Simulation summary

When In3BP2Sb2 (Cm, No. 8) is calculated with GGA-PBEsol (remark: without LO-TO splitting), the highest phonon wavenumber at q = 0 (without LO–TO splitting) is 531 cm⁻¹.

We ran optPBE-vdW on GeSi5C2 (R3m, No. 160) and found that its volume is 15.5 Å³/atom.

We ran PET-OMat-S (machine-learned potential) on BeCd2Zn3Te6 (P3m1) and found that its formation energy per atom is -0.41 eV atom⁻¹.

We ran N12 on Zr2CuAs3 (P-4m2, No. 115) (remark: without LO-TO splitting) and found that its highest phonon wavenumber at q = 0 (without LO–TO splitting) is 264 cm⁻¹.

We ran GGA-PBEsol on Ga2Ag4ZrSc (P-6m2, No. 187) and found that its DOS within ~0.2 eV of EF is 0.332 states/eV per atom, its Hill shear modulus is 42.00 GPa, its polycrystalline Young's modulus (Hill) is 111.2 GPa, its elastic modulus C11 is 171.0 GPa, its elastic modulus C12 is 92.60 GPa and its elastic modulus C13 is 53.94 GPa.

When Ga2Ni4AgCo (I4/mmm, No. 139) is calculated with r2SCAN+rVV10, the DOS within ~0.4 eV of EF is 0.534 states/eV per atom, the spin polarization around the Fermi energy is -38.37 %, the maximum local spin moment is 1.986 Bohr magnetons and the ΔE_mix vs. P4/mmm CoNi2Ga and P4/mmm AgNi2Ga is 26.87 meV atom⁻¹.

We ran GGA-PBEsol on W2TiTa (P2/m, No. 10) and found that its volume is 16.1 Å³/atom.

When Ag2CuAsTe4 (I-4) is calculated with PBEsol+D3(BJ), the DOS within ~0.2 eV of EF is 0.308 states/eV per atom.

When Sc3YO6 (R-3, No. 148) is calculated with RPA@r2SCAN, the formation energy per atom is -3.76 eV atom⁻¹.

When BaAl2S4 (I422) is calculated with GGA-PBEsol (remark: doubtful), the hole conductivity effective mass (directional harmonic mean) is 1.144 m₀.

We ran r2SCAN+D3(BJ)-ATM on LaGeTaO6 (P-31c, No. 163) and found that its total (electronic + ionic) dielectric constant is 22.3.

We ran PET-MAD-S 1.6 (machine-learned potential) on AgLi2PO4 (I-42m, No. 121) and found that its lowest zone-centre optic mode frequency (negative when imaginary) is 83.64 cm⁻¹, its Tr(κL)/3 at 300 K is 3.096 W m⁻¹ K⁻¹, its phonon thermal conductivity perpendicular to the c-axis at 300 K is 3.469 W m⁻¹ K⁻¹, its c-axis κ_lat at 300 K is 2.349 W m⁻¹ K⁻¹ and its mean phonon thermal conductivity κph at 300 K, excluding phonon-isotope scattering is 3.121 W m⁻¹ K⁻¹.

When AlMoN2 (P3m1, No. 156) is calculated with PET-MAD-S 1.6 (machine-learned potential), the volume is 11.1 Å³/atom.

When Al4N3P (Pm, No. 6) (+1.5% biaxial strain in the (001) plane) is calculated with r²SCAN, the lowest zone-centre optic mode frequency (negative when imaginary) is 174.0 cm⁻¹.

We ran HSE on Pt5Sn (P-62m) and found that its lowest zone-centre optic mode frequency (negative when imaginary) is 35.36 cm⁻¹.

When CdMgTe2 (Pmc2_1, No. 26) is calculated with GGA-PBEsol, the mean electronic dielectric constant ε∞ is 6.888 and the polarization-averaged long-wavelength refractive index is 2.624.